Benchmark for PbPtF6 (R-3m)

Lattice constant a. In the lab it is 7.23 Å (BaGeF6 type, powder). Calculations give 7.284 Å with r2SCAN, 7.462 Å with PBE, 7.288 Å with PBEsol and 7.364 Å with HSE06.

Density. In the lab it is 7.98 g/cm³ (BaGeF6 type, powder). Calculations give 7.66 g/cm³ with HSE06, 7.87 g/cm³ with r2SCAN, 7.4 g/cm³ with PBE, 7.922 g/cm³ with PBEsol and 8.03 g/cm³ with r²SCAN+rVV10.

Lattice constant c. Measurements give 7.07 Å (BaGeF6 type, powder). Calculations give 7.107 Å with r2SCAN, 7.058 Å with PBEsol, 7.137 Å with HSE06 and 7.167 Å with PBE.